{"compound": "La2ScTiO6", "space_group": "Fm-3m", "method": "LAK", "calculated band-gap energy [eV]": 0.0}